First-principles data

bare Mo(110), one impact of a neutral 50 eV Ar atom, incident at 55° from the normal, on a line that passes 1.28 Å from Mo at the top and 1.59 Å from Mo at the top, slab at 0 K, at the moment of the greatest force on the projectile by r²SCAN (remark: not checked against measurements; one trajectory, not a mean) => potential energy with respect to the substrate at rest and the projectile at infinite separation 12.45 eV
amorphous Ga-Zn mixed oxide with a molar Ga-to-Zn ratio of 1:1, O atom (bonded to 1 Ga and 3 Zn at 1.82 to 2.13 Å), undefected host, quenched structure no. 5 by LAK on r²SCAN geometries (remark: such values missed their lab check; a learned potential made the glass; the sign means little, as η is near 1) => ¹⁷O C_Q 0.97 MHz
γ-InSe (R3m) with Cd on 6.25% of the In sites (1.1×10²¹ cm⁻³), bulk layered crystal, periodic array of neutral dopants, site beside 3 Se and 1 In (in its layer's lower half, along z), at the undoped r2SCAN+rVV10 lattice, site symmetry 3m, no spin-orbit coupling by TASK on r²SCAN+rVV10 geometries (remark: not checked against measurements; another form is close in energy, and other methods may prefer it) => cell volume times rms matrix element of the dopant potential between valence states separated by 0.37 Å⁻¹ and lying 0.61 eV from the band edge 200 eV Å³
β-Ga2O3, clean (010) surface, ordered monolayer of the thiol C4H10S (R-SH → RS* + H*, R = butyl, H* on a surface anion), areal density 2.91 nm⁻², 2-molecule supercell by rev-vdW-DF2 => N_gauche in the tails 0 per cell, mean count of surface attachment bonds 1.5 per molecule, mean d(S_mol–Ga_surf) 2.33 Å
clean (0001) surface of cobalt, C atom (in C2H6N; bonded to 3 H and N; one of 2 alike) of the adsorbed product of the step Ti(NMe2)4 → Ti(NMe2)3* + NMe2*, areal coverage of 1.19 per square nanometer by RPBE ΔSCF on r²SCAN+rVV10 geometries (remark: not checked against measurements; the product may have lower forms) => core-level C 1s binding-energy shift (relative to C bonded to 3 H and N in gaseous Ti(NMe2)4, a mean over 8 such atoms, after adding the adsorbate-free surface's work function) -0.90 eV
a-SiO2 (4.1 OH/nm²), band of the Si-O stretch of OH bonded to Si (mixed with the bend of OH bonded to Si; motion of the slab's own bonds; the higher in wavenumber of 2 such; one mode per cell) at the reacting site before the step O-H* + SiMe3(NEt2) → O-SiMe2(NEt2)* + CH4, computational cell 1.5 nm² in area by rev-vdW-DF2 (remark: such values missed their lab check in r2SCAN+rVV10; one small patch, and a learned potential made the glass) => harmonic normal-mode frequency 1039 cm^-1
the reaction CH3C(O)O* + O* → CH2C(O)O* + OH* on Ir(100) by harmonic transition-state theory on RPBE//rev-vdW-DF2 (remark: the barrier may be too low, as DFT didn't follow the whole path) => log10 of the backward rate constant in site⁻¹ s⁻¹ at 300 °C and unit coverages 4.7
bare Si(100), with buckled dimers (p(2×2)), Hf atom (bonded to 4 N, and to 2 Si of the surface) of intact adsorbed Hf(NEtMe)4, coverage 0.42 per nm² by r²SCAN on r²SCAN+rVV10 geometries => ground-state partial charge on Hf from Bader analysis 2.25 e